Simulation summary

r²SCAN+U and HSE06 run on In3VF6 (Pnnm) (remark: has imaginary modes) finished: electronic dielectric constant = 4.93, index of refraction = 2.22, birefringence = 0.949, normal-incidence reflectance below the band gap = 0.143, electronic polarizability = 24.7 Å³ per formula unit, wavenumber of the highest-lying longitudinal polar phonon = 542 cm⁻¹
r2SCAN meta-GGA run on strontiofluorite (strontium fluoride) finished: electronic dielectric constant = 2.16, lattice contribution to the permittivity ε_latt = 4.48, index of refraction = 1.47, birefringence = 0.000, normal-incidence reflectance below the band gap = 0.036, electronic polarizability = 3.23 Å³ per formula unit [measured: electronic permittivity = 2.07 (fluorite, 80 K), refractive index = 1.442 (at 589 nm, 298 K)]
r²SCAN+U+rVV10 and HSE06 run on C2H14F2Fe2N2O10S2 (P-1) finished: electronic dielectric constant = 2.44, lattice contribution to the permittivity ε_latt = 3.38, index of refraction = 1.56, birefringence = 0.028, normal-incidence reflectance below the band gap = 0.048, electronic polarizability = 23.1 Å³ per formula unit
r²SCAN+U and PBEsol+U run on V5S8 (C2/m) finished: electronic dielectric constant = 18.2, lattice contribution to the permittivity ε_latt = 3.67, index of refraction = 4.27, birefringence = 1.025, normal-incidence reflectance below the band gap = 0.385, electronic polarizability = 47.2 Å³ per formula unit
r²SCAN+U and HSE06 run on cubic rubidium nickel fluoride finished: electronic dielectric constant = 2.42, lattice contribution to the permittivity ε_latt = 3.36, index of refraction = 1.55, birefringence = 0.000, normal-incidence reflectance below the band gap = 0.047, electronic polarizability = 5.20 Å³ per formula unit
HSE06 hybrid DFT run on Zn2Fe7O12 (I41/amd) finished: electronic dielectric constant = 4.90, index of refraction = 2.21, birefringence = 0.019, normal-incidence reflectance below the band gap = 0.143, electronic polarizability = 30.7 Å³ per formula unit
r2SCAN meta-GGA run on SrZn(CN2)2 (Cmcm) (remark: has imaginary modes) finished: electronic dielectric constant = 3.38, index of refraction = 1.84, birefringence = 0.524, normal-incidence reflectance below the band gap = 0.087, electronic polarizability = 12.1 Å³ per formula unit, wavenumber of the highest-lying longitudinal polar phonon = 2247 cm⁻¹
HSE06 hybrid DFT run on Eu2Mg3H10 (C2/m) finished: electronic dielectric constant = 4.62, index of refraction = 2.15, birefringence = 0.034, normal-incidence reflectance below the band gap = 0.133, electronic polarizability = 21.6 Å³ per formula unit
r2SCAN meta-GGA run on Ag2GaAlO4 (I-4) finished: electronic dielectric constant = 4.21, lattice contribution to the permittivity ε_latt = 6.16, index of refraction = 2.05, birefringence = 0.040, normal-incidence reflectance below the band gap = 0.119, electronic polarizability = 12.9 Å³ per formula unit
r2SCAN meta-GGA run on ZnGa2Se3S (P1) finished: electronic dielectric constant = 6.43, lattice contribution to the permittivity ε_latt = 3.09, index of refraction = 2.54, birefringence = 0.038, normal-incidence reflectance below the band gap = 0.189, electronic polarizability = 25.2 Å³ per formula unit
HSE06 hybrid DFT run on KTbP4O12 (P21) finished: electronic dielectric constant = 2.52, index of refraction = 1.59, birefringence = 0.018, normal-incidence reflectance below the band gap = 0.052, electronic polarizability = 19.1 Å³ per formula unit
HSE06 hybrid DFT run on BaCuF4 (Cmc21) finished: electronic dielectric constant = 2.44, index of refraction = 1.56, birefringence = 0.043, normal-incidence reflectance below the band gap = 0.048, electronic polarizability = 6.66 Å³ per formula unit
HSE06 hybrid DFT run on ZnNiPt2O6 (Cmmm) finished: electronic dielectric constant = 6.63, index of refraction = 2.57, birefringence = 0.177, normal-incidence reflectance below the band gap = 0.194, electronic polarizability = 16.5 Å³ per formula unit
HSE06 hybrid DFT run on TiGeO4 (I-4m2) finished: electronic dielectric constant = 4.45, index of refraction = 2.11, birefringence = 0.028, normal-incidence reflectance below the band gap = 0.127, electronic polarizability = 8.41 Å³ per formula unit
r2SCAN meta-GGA run on iridarsenite (iridium diarsenide) finished: electronic dielectric constant = 18.2, lattice contribution to the permittivity ε_latt = 6.32, index of refraction = 4.26, birefringence = 0.239, normal-incidence reflectance below the band gap = 0.384, electronic polarizability = 10.8 Å³ per formula unit
HSE06 hybrid DFT run on BaNiFeF7 (Cc) finished: electronic dielectric constant = 2.50, index of refraction = 1.58, birefringence = 0.032, normal-incidence reflectance below the band gap = 0.051, electronic polarizability = 10.4 Å³ per formula unit
HSE06 hybrid DFT run on Ca2H3Br (P-3m1) finished: electronic dielectric constant = 4.24, index of refraction = 2.06, birefringence = 0.094, normal-incidence reflectance below the band gap = 0.120, electronic polarizability = 11.2 Å³ per formula unit
HSE06 hybrid DFT run on BaBiVO5 (P-1) finished: electronic dielectric constant = 3.80, index of refraction = 1.95, birefringence = 0.188, normal-incidence reflectance below the band gap = 0.104, electronic polarizability = 15.9 Å³ per formula unit
r2SCAN meta-GGA run on Ga2Ge2O7 (P21/c) finished: electronic dielectric constant = 3.35, lattice contribution to the permittivity ε_latt = 7.92, index of refraction = 1.83, birefringence = 0.009, normal-incidence reflectance below the band gap = 0.086, electronic polarizability = 13.8 Å³ per formula unit
r2SCAN meta-GGA run on strontium aluminosilicate (SrAl2Si2O8) (P-3c1) finished: electronic dielectric constant = 2.47, lattice contribution to the permittivity ε_latt = 3.82, index of refraction = 1.57, birefringence = 0.007, normal-incidence reflectance below the band gap = 0.050, electronic polarizability = 14.0 Å³ per formula unit [measured: SrAl2Si2O8 (phase not stated): refractive index = 1.574 (at 589 nm, least principal value, synthetic fibres, feldspar structure uncertain)]
HSE06 hybrid DFT run on MgWTe3O12 (P2) finished: electronic dielectric constant = 4.14, index of refraction = 2.04, birefringence = 0.322, normal-incidence reflectance below the band gap = 0.116, electronic polarizability = 28.2 Å³ per formula unit
HSE06 hybrid DFT run on sulvanite-type copper tantalum selenide (P-43m) finished: electronic dielectric constant = 5.94, index of refraction = 2.44, birefringence = 0.000, normal-incidence reflectance below the band gap = 0.175, electronic polarizability = 27.0 Å³ per formula unit
r2SCAN meta-GGA run on samarium aluminate perovskite finished: electronic dielectric constant = 4.09, lattice contribution to the permittivity ε_latt = 15.1, index of refraction = 2.02, birefringence = 0.040, normal-incidence reflectance below the band gap = 0.114, electronic polarizability = 6.32 Å³ per formula unit
HSE06 hybrid DFT run on CaMg14CrO16 (Pmmm) finished: electronic dielectric constant = 3.16, index of refraction = 1.78, birefringence = 0.018, normal-incidence reflectance below the band gap = 0.078, electronic polarizability = 31.1 Å³ per formula unit